Computed values

r2SCAN+rVV10 gives Pu<sub>3</sub>Rb<sub>4</sub>S<sub>8</sub>Zr [R-3m] a mean Rb Bader volume of 27.3 Å3, a mean Pu Bader volume of 21.1 Å3, a mean Zr Bader volume of 13.5 Å3 and a mean S Bader volume of 31.2 Å3.
DFT (r2SCAN) gives BaCu<sub>2</sub>Mg<sub>5</sub> [Immm] an average QTAIM charge of Ba of 1.13 e, an average QTAIM charge of Mg of 1.04 e and an average QTAIM charge of Cu of -3.15 e.